Formula & Space group & Case & Method & Remark & Result \\
\hline
Ti-doped wurtzite Zn$_{0.67}$Mg$_{0.33}$O with Ti on 2.08% of cation sites and charge-compensating vacancies on 2.08% of cation sites & - & zero stress, one Zn$_{30}$Mg$_{16}$TiO$_{48}$ special quasirandom structure (SQS), single-domain & r²SCAN & the same calculation in r2SCAN+rVV10 missed its lab check & piezoelectric constant d33 16.3 pm/V; piezoelectric constant d31 -7.0 pm/V; piezoelectric constant d15 -9.8 pm/V; piezoelectric constant d33,f of a clamped film (along c) 8.32 pm/V \\
CuAl2 & I4/mcm & F trapped at a vacancy of Al & r2SCAN+rVV10 on rescaled r2SCAN geometries & not checked against measurements & log10 of the vacancies per host atom needed to trap half of the F (100 °C) -10.2; log10 of the vacancies per host atom needed to trap half of the F (400 °C) -6.0; log10 of the vacancies per host atom needed to trap half of the F (800 °C) -4.1 \\
underdense amorphous InGaZnO$_{4}$ of density 5.53 g/cm³ & - & O atom (bonded to 2 In and 2 Ga; 2.83 Å from the defect) at an O vacancy holding one H (charge -1; as H on metal; the missing O was bonded to 2 In and 1 Zn; nearest metals In at 2.0 Å, In at 2.1 Å, Zn at 2.7 Å, Zn at 3.5 Å and In at 3.6 Å) & HSE06 on r2SCAN geometries & such values missed their lab check; a learned potential made the glass; it may ionize in a larger cell; metals trap two of the electrons, and in HSE06 such forms are almost never as stable as charge +1; the sign means little, as η is near 1 & quadrupole coupling C_Q of ¹⁷O -2.51 MHz \\
TiO$_{2}$:Ba,F (α-PbO$_{2}$ structure, 1 Ba_Ti and 2 F_O per cell of 16 f.u.) & - & lowest-energy configuration found, zero stress & PBEsol & the same calculation in r2SCAN+rVV10 missed its lab check; the rutile cell is partly reconstructed; the rutile cell can't hold a distortion that may lower it; the α-PbO2-type cell is partly reconstructed; these methods wrongly put other TiO2 phases below rutile; the α-PbO2-type cell's phonons weren't tested & energy relative to the rutile phase -62.8 meV per formula unit \\
an O vacancy near the interface of amorphous Al2O3 on bixbyite In2O3(001) & - & 2.5 Å into the bixbyite In2O3 from interface 2, total charge +1, reaction: H in the O vacancy → the vacancy + H on a nearby anion & r²SCAN & one path at one site in one model; the products have a lower arrangement; not checked against measurements & reverse barrier 0.67 eV; reaction energy (final less initial state) 1.07 eV \\
aqueous cleavage of the Sn-O bond of Sn(OH)3-OIn(OH)2(H2O) (a cluster model of an oxide of In, Ga, Zn or Sn, such as IGZO or ITO) by H3PO4 & - & 3 addl. explicit H2O, 1 M etchant, alt. path (not lowest found), ligand association at the metal first & PBE0-D3(BJ)/SMD//B3LYP-D4 & this method missed its lab check; the metal has fewer neighbors than in many solids, so may react far more easily than its film; the metal may hold too few waters; ωB97M-V's barriers on metals are below measured ones; forms with a further bridge, which can be much lower, were left out & Gibbs energy barrier at 25 °C (largest rise from the reactants or any minimum reached first) 67.9 kJ/mol \\
uncharged aqueous species [MoO$_{2}$(C$_{2}$H$_{3}$O$_{2}$)(C$_{2}$H$_{4}$O$_{2}$)(OH)(H$_{2}$O)] & - & octahedral, singlet, ligand bound by 2 carboxyl O, protonated at carboxyl O; ligand, in any protonation state: acetate & B3LYP-D4/C-PCM with 12 explicit outer waters & - & mean bond length from Mo to the ligand's carboxyl O 2.215 Å; mean bond length from Mo to oxo 1.699 Å; mean bond length from Mo to hydroxide 1.914 Å; mean bond length from Mo to water 2.274 Å; number of hydrogen bonds donated to the outer waters 3; number of hydrogen bonds accepted from the outer waters 5 \\
α-AlF$_{3}$ & - & $\mathrm{C_{Al}}$ center & DD-RSH-CAM & - & distance from the C atom to its nearest neighbour, F (charge -2) 1.22 Å; displacement of the C atom from the lattice site (charge -2) 1.65 Å; distance from the C atom to its nearest neighbour, F (charge -3) 1.32 Å; displacement of the C atom from the lattice site (charge -3) 1.84 Å \\
gaseous AlMe(nPr) & - & name: methyl(propyl)aluminium & r2SCAN-D4//ωB97X-D3(BJ) & not checked against measurements & vertical ionization energy 6.86 eV; vertical electron affinity 0.41 eV; adiabatic electron affinity 0.82 eV; anion vertical detachment energy 1.03 eV \\
polar orthorhombic (Pca21) HfO2 with N on 3.12% of the anion sites and compensating vacancies on 1.56% of the O sites & - & stress-free, Hf32O61N2 cell, uniform polarization reversal through the tetragonal structure & r2SCAN+rVV10 & this method missed its lab check; real films switch at far lower fields & intrinsic coercive field from the path's steepest slope (forward) 17.4 MV/cm; intrinsic coercive field from the path's steepest slope (backward) 14.2 MV/cm \\
H$_{2}$Se on a clean silicon (100) surface, p(2×2) reconstruction with asymmetric (buckled) dimers & - & coverage 0.85 per nm², reacted: split into SeH (on Si) and H (on Si), 1 Se-H bond opened & r2SCAN+rVV10 & - & nonlocal dispersion term of the adsorption energy -0.14 eV \\
O-site N dopant in amorphous InGaZnO (In/Ga/Zn = 2/3/1) & - & O site, d(O–Ga) = 1.94, 2.06 Å and d(O–In) = 2.23, 2.37 Å in the pristine structure & HSE06 & a learned potential made the glass; not checked against measurements, and a related check on crystals missed; a single hole may be bound too weakly; one site in one model & effective correlation energy U -1.09 eV \\
the aqueous cleavage of the Si-O bond of Si(OH)3-OSi(OH)3 (a cluster model of SiO2) by H3PO4 & - & 3 further explicit waters, etchant at 1 mol/L, associative path & ωB97M-V/SMD//B3LYP-D4 & this method missed its lab check; in ωB97M-V/SMD it lies below a neighboring minimum, so is no barrier from that side & Gibbs energy of the first transition state relative to the separated reactants (Si-O forms, 25 °C) 54.5 kJ/mol; Gibbs energy of the second transition state relative to the separated reactants (H transfer, 25 °C) 69.8 kJ/mol; Gibbs energy of the third transition state relative to the separated reactants (Si-O breaks, 25 °C) 71.6 kJ/mol \\
an O vacancy near the interface of amorphous Al2O3 on amorphous In3GaZn2O8 & - & 1.4 Å into the amorphous Al2O3 from interface 2, at a site bonded to 3 Al & r²SCAN & one site in one model; one charge is only metastable; includes a wider rearrangement of the stack; not converged with the cell's size; the same calculation in HSE06 missed its lab check & transition level above valence band of amorphous In3GaZn2O8 (+1/0) 1.50 eV \\
aqueous cleavage of the Si-O bond of Si(OH)3-OSiH3 (a cluster model of SiO2) by water (helped by acetic acid) & - & 3 extra explicit H2O, [etchant] = 1 M, associative pathway & r2SCAN-D4/SMD//B3LYP-D4 & this method missed its lab check & Gibbs energy of the reactant complex relative to the separated reactants (25 °C) 4.9 kJ/mol; Gibbs energy of the first transition state relative to the separated reactants (Si-O forms, 25 °C) 58.8 kJ/mol; Gibbs energy of the first intermediate relative to the separated reactants (adduct, 25 °C) 51.1 kJ/mol; Gibbs energy of the second transition state relative to the separated reactants (H transfer, 25 °C) 58.7 kJ/mol; Gibbs energy of the second intermediate relative to the separated reactants (adduct, 25 °C) 63.0 kJ/mol; Gibbs energy of the third intermediate relative to the separated reactants (adduct, 25 °C) 65.7 kJ/mol \\
amorphous In-Ga-Zn oxide (In:Ga:Zn = 3:1:1) & - & In atom (bonded to 6 O at 2.15 to 2.28 Å), defect-free, quenched sample 2 & r2SCAN with semicore states & such values missed their lab check, which had only other elements; a learned potential made the glass & quadrupole coupling C_Q of ¹¹⁵In -106 MHz \\
gas-phase dissociative ionization e⁻ + Mg(NH2)(NEt2) → Mg(NH2)⁺ + NEt2 + 2 e⁻ & - & - & PBE0-D3(BJ)//ωB97X-D3(BJ) & not checked against measurements & thermochemical threshold energy at 0 K 10.04 eV \\
w-AlN:In with In at 25% of cation sites & - & zero stress, one Al$_{36}$In$_{12}$N$_{48}$ special quasirandom structure (SQS), single-domain & PBEsol & not checked against measurements & elastic constant C11 324 GPa; elastic constant C12 127 GPa; elastic constant C13 102 GPa; elastic constant C33 325 GPa; elastic constant C44 89 GPa \\
gas-phase dissociative electron attachment e⁻ + Ta(NtBu)H3 → Ta(NtBu)H2 + H⁻ & - & - & B2GP-PLYP-D3(BJ)//ωB97X-D3(BJ) & not checked against measurements & thermochemical threshold energy at 0 K 2.88 eV \\
gaseous MoCpCl(CO)2 & - & name: dicarbonylchloro(cyclopentadienyl)molybdenum & ωB97X-D3(BJ) & a ground state's spin is unsure & Hirshfeld charge on the Mo atom 0.41 e; Hirshfeld charge on the cyclopentadienyl ligand 0.05 e; Hirshfeld charge on the Cl atom -0.29 e; Hirshfeld charge on each carbonyl ligand -0.09 e \\
SiI3 adsorbed on Si-terminated PtSi(011) (axes b < a < c) & - & - & rev-vdW-DF2 & a pose with a barely broken bond is lower; some starts fell apart, so it may be short-lived & net Bader charge on the adsorbate -0.13 e; work function change on adsorption (one adsorbate per 1.58 nm²) -0.09 eV; highest harmonic wavenumber of the adsorbate 370 cm-1 \\
gaseous Co(EtCp)H & - & name: (ethylcyclopentadienyl)hydridocobalt & ωB97M-V//ωB97X-D3(BJ) & - & Co 3d share of the extra electron's orbital in the relaxed anion 92 %; C 2p share of the extra electron's orbital in the relaxed anion 6 %; root-mean-square radius of the extra electron's orbital in the relaxed anion 1.0 Å \\
crystalline InAs (F-43m) containing 6.25 C_In impurities per hundred In sites (1.1×10²¹ cm⁻³) & - & without spin-orbit coupling, r2SCAN+rVV10 cell size and shape kept as before doping, periodically spaced neutral dopants & HSE06 on r2SCAN geometries & not checked against measurements & computed band gap of the undoped host 0.382 eV \\
clean GaN(10$\bar{1}$0) & - & N atom (in C6H18HfN3; bonded to 2 C and Hf) of the adsorbed product of the step Hf(NMe2)4 → Hf(NMe2)3* + NMe2*, adsorbate coverage of 1.01 per nm² & PBEsol ΔSCF on r2SCAN+rVV10 geometries & its lab check passed, but had no case like this; the product may have lower forms & core-level N 1s binding energy (from the vacuum level of the adsorbate-free surface, calibrated to one measured line) 403.48 eV; core-level N 1s binding-energy shift (relative to the substrate's own line) 1.40 eV \\
m-ZrO$_{2}$ & - & $\mathrm{Hg_{Zr}}$ center, spin magnetic moments of 1 and 0 μB in charge states -3 and -4, respectively & HSE06 & one charge is never the lowest (negative U); it has rearranged away from the named sites; such barriers missed their lab check, and real ones can be far lower & classical capture barrier from the configuration-coordinate curves (electron capture at charge -3) 0.00 eV; Marcus capture barrier (electron capture at charge -3) 0.00 eV \\
Al(CH3CH(CH2)CH3)2(iPr-amd) adsorbed on Al/Ni-terminated NiAl(110) & - & iPr-amd: N,N'-diisopropylacetamidinate & optB88-vdW//rev-vdW-DF2 & the same calculation in rev-vdW-DF2 missed its lab check & adsorption energy (negative if bound) -1.34 eV; formation energy (against Al(s), CH4(g), NH3(g) and H2(g)) 8.78 eV \\
Ge-substituted ZrO$_{2}$ (monoclinic, P21/c) with a Ge cation fraction of 6.25% & - & Zr$_{30}$Ge$_{2}$O$_{64}$ SQS supercell, one configuration, matched to the polar phase's (111) plane at -1% biaxial strain, own lowest-energy orientation & HSE06 on r2SCAN+rVV10 geometries & not checked against measurements; the monoclinic phase is strongly distorted & computed band gap (counting any defect levels) 5.60 eV \\
gas-phase dissociation AlMe2Br⁺ → AlMe2 + Br⁺ & - & - & ωB97M-V//ωB97X-D3(BJ) & not checked against measurements & dissociation energy at 0 K 6.86 eV \\
cubic zinc-blende GaN with 41.7% of the cations substituted by Y & - & no applied stress, one SQS realization with cell contents Ga$_{28}$Y$_{20}$N$_{48}$ & LDA & the same calculation in HSE06 missed its lab check & computed band gap (counting any defect levels) 1.67 eV \\
thermal ALD of Ir on Ir(111) from Ir(MeCp)(cod), then H2O2 & - & doses: 10 Pa for 2 s then 100 Pa for 10 s, with 5 s purges, cod: 1,5-cyclooctadiene & a mean-field microkinetic model on optB88-vdW//rev-vdW-DF2 (worse than guessing on published processes) & this model missed its lab check; the model has no sink for the precursor's carbon, so any that stays limits growth & lowest temperature of the ALD window (scanned from 50 to 400 °C) 300 °C \\
clean Si$_{0.5}$Ge$_{0.5}$(100)-p(2×2) with buckled dimers & - & PH3 adsorbed, 1.22 nm² surface unit cell, gas-phase pressure of 10 Pa & transition-state theory on rev-vdW-DF2//r2SCAN+rVV10 & not checked against measurements; one random arrangement of the alloy & log10 of the equilibrium fractional coverage by the intact molecule, ignoring reactions (250 °C) -2.2 \\
a-In–Ga–Zn–O with cation ratio In:Ga:Zn = 1:2:1 & - & O atom (bonded to 1 In and 2 Ga; 2.74 Å from the defect) at an O vacancy holding one H (charge -1; as H on metal; the missing O was bonded to 3 Ga; nearest metals In at 1.6 Å, Zn at 1.7 Å, In at 2.6 Å, Ga at 2.7 Å and Zn at 3.9 Å) & r²SCAN & such values missed their lab check; a learned potential made the glass; metals trap two of the electrons, and in HSE06 such forms are almost never as stable as charge +1 & quadrupole coupling C_Q of ¹⁷O 5.24 MHz; field-gradient asymmetry η 0.11 \\